{"compound": "SrLaCo (100) surface", "space_group": "#63", "system": "3.9 Å film", "method": "DFT (PBEsol)", "remark": "doubtful: a label or description may not fit the structure that was computed", "density of electronic states g(E) within roughly 0.2 eV on either side of the Fermi level [states/eV per atom]": 1.458}
{"compound": "MnFe4PtNi2 (010) surface", "space_group": "#8", "system": "4.1 Å film", "method": "DFT (PBEsol)", "density of electronic states g(E) within roughly 0.2 eV on either side of the Fermi level [states/eV per atom]": 1.019, "spin polarisation in the vicinity of the Fermi level [%]": -44.27, "largest single-site spin moment (m_max) [Bohr magnetons]": 3.984}
{"compound": "Heusler MnRu2Ga (110) surface", "system": "8.4 Å film", "method": "DFT (PBEsol)", "remark": "not the ground state", "density of electronic states g(E) within roughly 0.2 eV on either side of the Fermi level [states/eV per atom]": 0.789, "spin polarisation in the vicinity of the Fermi level [%]": 26.54, "largest single-site spin moment (m_max) [Bohr magnetons]": 2.898}
{"compound": "TaIr4Al5 (101) surface", "space_group": "#123", "system": "8.7 Å film", "method": "hybrid DFT (HSE06)", "density of electronic states g(E) within roughly 0.2 eV on either side of the Fermi level [states/eV per atom]": 0.286}
{"compound": "Ni2Si (010) surface", "space_group": "#59", "system": "7.5 Å film", "method": "HSEsol", "density of electronic states g(E) within roughly 0.2 eV on either side of the Fermi level [states/eV per atom]": 0.322}
{"compound": "ordered SnAs0.8P0.2 (100) surface", "space_group": "#139", "system": "4.0 Å film", "method": "DFT (r2SCAN)", "remark": "doubtful", "density of electronic states g(E) within roughly 0.2 eV on either side of the Fermi level [states/eV per atom]": 0.486}
{"compound": "CaP3", "system": "(110) film, about 11 Å thick, with Sb for the outermost P", "method": "hybrid DFT (HSE06)", "density of electronic states g(E) within roughly 0.2 eV on either side of the Fermi level [states/eV per atom]": 0.378}
{"compound": "WMoSiGe3 (010) surface", "space_group": "#8", "system": "9.8 Å film", "method": "r²SCAN+SOC", "density of electronic states g(E) within roughly 0.2 eV on either side of the Fermi level [states/eV per atom]": 0.534}
{"compound": "ordered RhIn0.2Al0.8 (101) surface", "space_group": "#123", "system": "8.7 Å film", "method": "DFT (LDA)", "density of electronic states g(E) within roughly 0.2 eV on either side of the Fermi level [states/eV per atom]": 0.401}
{"compound": "Ta2NbP", "system": "(010) film, about 14 Å thick (on the ordered crystal's own axes), with Mo for the outermost Nb", "method": "DFT (r2SCAN)", "density of electronic states g(E) within roughly 0.2 eV on either side of the Fermi level [states/eV per atom]": 0.578}
{"compound": "Ga2Al (001) surface", "space_group": "#123", "system": "18.4 Å film", "method": "DFT (PBEsol)", "density of electronic states g(E) within roughly 0.2 eV on either side of the Fermi level [states/eV per atom]": 0.364}
{"compound": "YHf4Co5 (110) surface", "space_group": "#123", "system": "8.9 Å film", "method": "DFT (r2SCAN)", "density of electronic states g(E) within roughly 0.2 eV on either side of the Fermi level [states/eV per atom]": 0.648, "spin polarisation in the vicinity of the Fermi level [%]": -4.66, "largest single-site spin moment (m_max) [Bohr magnetons]": 1.343}